Calculated properties

F migration at Cu(100) (toward the bulk), the most weakly bound atom of an adsorbed layer of 10.2 F atoms/nm² (6 per cell), with the others left on the surface, from its most stable site on the surface to that 2.15 to 4.3 Å deep by r²SCAN+rVV10 on rescaled rev-vdW-DF2 geometries (remark: not checked against measurements; a lower route may have been missed; the saddle leads to a state with another adatom moved) → ZPE-uncorrected overall barrier 2.93 eV
fluorinated rutile GeO2(110), with 5.6 terminal F and 5.6 bridging F per nm², etch step *GeF2 + *O + HF(g) + HF(g) → *GeF2-F + *O-H + HF(g) (HF splitting its H-F bond over GeF2 and O, with a second HF as the proton's relay), at a site with one Ge that starts bonded to O at 1.84, O at 1.84, O at 1.86, O at 1.86, F at 1.92 and F at 1.92 Å, 1.07 nm² cell by RPBE//r²SCAN+rVV10 (remark: not checked against measurements; other bonds change too; sensitive to the slab's thickness) → overall E_a (max. rise from any state to a later one, incl. desorption) 2.61 eV
C migration at Ru(10-11) (toward the bulk), C coverage 1.5 atoms/nm², from the most stable surface site to the most stable subsurface site up to 2.15 Å deep by rev-vdW-DF2 (remark: this method missed its lab check) → ZPE-uncorrected overall barrier 1.69 eV, change in the energy barrier on including zero-point energy -0.02 eV, pre-exponential factor at 300 °C 8.5e+12 s⁻¹
α-quartz SiO2(0001) with 9.7 OH per nm², all in geminal Si(OH)2 pairs, etch step (*O)2SiF2 + HF(g) + NH3(g) → (*O)SiF3 + *OH + NH3(g) (HF breaking the Si-O back bond, with NH3 as the proton's relay), A = 1.44 nm² per surface cell by RPBE//r²SCAN+rVV10 (remark: r2SCAN+rVV10 missed its lab check on barriers; a barrierless path may exist; a better way to the gas may need less; a higher saddle may lie on the way; the saddle covers only a later part of the step) → overall activation barrier including product desorption (maximum energy increase from any state to a subsequent one) 1.71 eV
hydroxylated monoclinic ZrO2(001) with 7.5 bridging OH/nm², reaction O-H* + O-HfCl3* → (O)2HfCl2* + HCl (later ligand exchange; following O-H* + HfCl4 → O-HfCl3* + HCl; the grafted Hf is bonded to two O and one OH of the surface), lateral cell area of 1.07 nm² by RPBE//r²SCAN+rVV10 (remark: r2SCAN+rVV10 missed its lab check on barriers; a lower path may exist; the path ends above the lowest product, and the step's own rise may be far lower; the saddle may be that of another motion) → effective energy barrier including the desorption step (largest climb from any state to any later state) 1.61 eV
Ti(0001) with 7.6 F per nm² on its terrace, etch step *TiF2 + *F → TiF3(g) (the Ti is an adatom, and takes F from the terrace), 1.19 nm² cell by rev-vdW-DF2//r²SCAN+rVV10 (remark: not checked against measurements; a higher saddle may lie on the way; its electronic state is in doubt; r2SCAN+rVV10's magnetism here may be an artefact; the open-shell product is less sure) → overall activation barrier including product desorption (maximum energy increase from any state to a subsequent one) 4.02 eV
β-Si3N4(0001) with 6.0 NH2 and 6.0 NH per nm², reaction N-H* + N-Al(NH2)2* → (N)2Al(NH2)* + NH3 (condensation; following N-H* + AlMe3 → N-AlMe2* + CH4 and then N-AlMe2* + NH3 → N-AlMe(NH2)* + CH4 and then N-AlMe(NH2)* + NH3 → N-Al(NH2)2* + CH4; the grafted Al is bonded to one N and two NH2 of the surface), 1.50 nm² cell by r²SCAN+rVV10 (remark: not checked against measurements; the path ends above the lowest product, and the step's own rise may be far lower) → overall E_a (max. rise from any state to a later state, incl. desorption) 1.32 eV
chlorinated α-Al2O3(0001) with surface densities of 5.1 nm⁻² terminal Cl and 5.1 nm⁻² bridging OH, reaction O-H* + Hf(NEtMe)4 → O-Hf(NEtMe)3* + HNEtMe (first ligand exchange), lateral cell area of 1.37 nm² by ωB97M-V//r²SCAN+rVV10 (remark: r2SCAN+rVV10 missed its lab check on barriers; other bonds change too; the path ends above the lowest product, and the step's own rise may be far lower) → effective energy barrier including the desorption step (largest climb from any state to any later state) 2.62 eV
(100) HfF4, ligand transfer F* + SiCl(CH3)3 → Cl* + SiF(CH3)3, which hands Cl to a top Hf atom (originally bonded to 6 F), A = 1.52 nm² per surface cell by rev-vdW-DF2//r²SCAN+rVV10 (remark: r2SCAN+rVV10 missed its lab check on barriers; a more strongly bound state lies off this path) → overall activation barrier including product desorption (maximum energy increase from any state to a subsequent one) 0.95 eV
GaN(0001), with OH on three in four of the top Ga atoms and H2O on the rest, etch step *Ga + *OH + HCl(g) + H2O(g) → *Ga-Cl + H2O(g) + H2O(g) (HCl turning OH into H2O, with H2O as the proton's relay), 1.05 nm² cell by RPBE//r²SCAN+rVV10 (remark: not checked against measurements; a barrierless path may exist; a higher saddle may lie on the way; the polar slab has an unscreened field; the saddle may be that of another motion; the surface is metastable, as it has a lower form) → overall activation barrier including product desorption (maximum energy increase from any state to a subsequent one) 0.85 eV
F-covered monoclinic HfO2(-111), 18.3 F atoms/nm², ligand transfer F* + AlCl2(CH3) → Cl* + AlFCl(CH3), which hands Cl to a top Hf atom (originally bonded to 5 F and 3 O), A = 1.31 nm² per surface cell by ωB97M-V//r²SCAN+rVV10 (remark: r2SCAN+rVV10 missed its lab check on barriers; a higher saddle may lie on the way; a lower path may exist; a more strongly bound state lies off this path; other bonds change too; the barrier may be largely the molecule's release from another site; the starting site has a lower form; the surface is metastable, as it has a lower form) → overall activation barrier including product desorption (maximum energy increase from any state to a subsequent one) 1.89 eV
diffusion of subsurface F toward the Si-terminated Mo3Si(110) surface, least tightly bound of 7 adsorbed F per cell (10.3 per nm²), returning to its most stable surface site from its most stable site up to 2.15 Å below, with the others kept on the surface by BEEF-vdW on rescaled rev-vdW-DF2 geometries (remark: not checked against measurements; the saddle leads to a state with another adatom moved) → ZPE-uncorrected overall barrier 0.20 eV